Simulation summary

When a freestanding (001)-oriented monoclinic Hf0.5Zr0.5O2 (P21/c) thin film with a thickness of 6 cation layers (alternating Hf and Zr planes, bare surfaces) is calculated with PBEsol in Quantum ESPRESSO on r2SCAN+rVV10 geometries (remark: not checked against measurements), the surface energy per unit area (mean of both faces) is 1.6 J/m².
When a substrate-free ZrO2 film with a thickness of 10 cation layers, cut parallel to the (111) plane of the polar Pca21 crystal (spontaneous polarization along c, positive termination gains 1 F⁻ and negative termination has 1 O swapped for F, both per 46 Å²) is calculated with r2SCAN on r2SCAN+rVV10 geometries (remark: not checked against measurements), the surface energy per unit area (mean of both faces, relative to the crystal and free HF and H2O at 0 K) is 0.8 J/m², the excess energy over the bulk monoclinic (P21/c) polymorph and free HF and H2O molecules at 0 K is 161.4 meV per cation, the energy of the parent bulk crystal relative to the bulk monoclinic (P21/c) phase is 50.0 meV per cation, the per-pair energy of placing charges on the bare film's surfaces by reaction with HF and elimination of H2O (negative means energetically favourable) is -4.043 eV and the vacuum-level shift on going from the negatively to the positively polarised face is 0.41 eV.
When a substrate-free HfO2 film with a thickness of 8 cation layers, cut parallel to the (100) plane of the polar Pca21 crystal (polarization along c, H2O adsorbed on both sides, 2 per side per 25 Å² surface cell) is calculated with PBEsol on r2SCAN+rVV10 geometries (remark: the same calculation in r2SCAN+rVV10 missed its lab check), the surface energy per unit area (mean of both faces, relative to the crystal and free H2O at 0 K) is -0.2 J/m² and the ΔE_ads per H2O vs. the bare slab (exothermic if negative) is -1.429 eV.